According to r2SCAN-D4//ωB97X-D3(BJ), the gas-phase conversion of SiCl4 to SiH3SiCl3 via silylation by Si2H6 with release of SiH3Cl (remark: not checked against measurements) has an activation enthalpy at 298 K (from separated reactants, singlet path) of 249.4 kJ/mol.
At the transition-state theory on r2SCAN+rVV10 level, bis(dimethylamino)dimethylsilane adsorbed on clean (110) surface of tungsten (supercell area of 1.13 nm²) shows a Arrhenius activation energy of molecular desorption (250 °C) of 1.88 eV, a log10 of the prefactor of molecular desorption in s⁻¹ (250 °C) of 20.9, a log10 of the rate constant of molecular desorption in s⁻¹ (150 °C) of -1.4, a log10 of the rate constant of molecular desorption in s⁻¹ (250 °C) of 2.9, a log10 of the rate constant of molecular desorption in s⁻¹ (350 °C) of 5.7 and a log10 of the rate constant of molecular desorption in s⁻¹ (450 °C) of 7.8.
At the r2SCAN with semicore states level, a Ga atom (bonded to 4 O at 1.83 to 1.90 Å) (the higher in coupling of 2 such) in amorphous oxide with a metal composition of In:Ga:Zn = 3:1:2 (quenched structure 7, no defects) (remark: such values missed their lab check; a learned potential made the glass) shows a quadrupole coupling C_Q of ⁷¹Ga of 20.4 MHz.
At the r2SCAN+rVV10 level, one O2 molecule on free-standing monolayer 1H-WS2 with two S vacancies, one in each face and as close as they can be (dissociated and chemisorbed) (remark: one such state, which may not be the lowest) shows a distance of its centre of mass from the sheet's mid-plane of 0.00 Å, a lateral distance of its centre of mass from the defect's centre of 0.00 Å, a Bader charge of the molecule's atoms together of -2.16 e, a shortest distance from the molecule's O to the sheet's W of 2.07 Å, a O-O distance between the molecule's formerly bonded atoms of 2.351 Å and a largest displacement of an atom of the sheet of 0.07 Å.
According to r2SCAN-D4/SMD//B3LYP-D4, the aqueous cleavage of the Zn-O bond of Zn(OH)(H2O)2-OSn(OH)3 (a cluster model of an oxide of In, Ga, Zn or Sn, such as IGZO or ITO) by acid hydrolysis with H3O⁺ (3 additional explicit water molecules, 1 M etchant, hydrolysis) (remark: this method missed its lab check; a structure keeps a stray imaginary mode; includes the metal's uptake of water; the metal may hold too few waters; forms with a further bridge, which can be much lower, were left out) has a Gibbs energy of the reactant complex relative to the separated reactants (25 °C) of -128.7 kJ/mol.
According to r2SCAN, beta-YAl3 (R-3m) (r2SCAN structure) has a ballistic conductance per area (across the (0001) plane) of 0.404 ×10¹⁵ S/m², a ballistic conductance per area (across the (10-10) plane) of 0.377 ×10¹⁵ S/m², a ballistic conductance per area (across the (11-20) plane) of 0.383 ×10¹⁵ S/m² and a ballistic conductance per area (across the (10-11) plane) of 0.385 ×10¹⁵ S/m².
At the rev-vdW-DF2 level, the conversion of adsorbed MoO2(C2H5)Cl and adsorbed hydrogen into adsorbed MoO2Cl and adsorbed C2H6 on Mo(110) (remark: further bonds break past the saddle) shows a Mo-C distance in the transition state (breaking bond) of 2.29 Å, a C-H distance in the transition state (forming bond) of 1.44 Å, a magnitude of the transition state's imaginary frequency (rigid slab) of 684 cm-1, a net Bader charge on the adsorbate in the transition state of -1.82 e and a zero-point correction to the forward barrier of 0.04 eV.
At the rev-vdW-DF2//r2SCAN+rVV10 level, the reaction SiH2Cl* → SiH2* + Cl* (decomposition of an adsorbed fragment; the group's Cl moves to a surface Si atom that is three or more bonds from its site, and its Si atom bonds to a surface Si atom that is two bonds from its site) at the two atoms of one dimer (Si-SiH2Cl and Si-Cl) on otherwise clean Si(001)-2×1 with in-plane strain ε∥ = −3.0% (surface supercell of 2.22 nm²) (remark: not checked against measurements) shows a reaction energy (to the product, at the best site found) of -0.76 eV.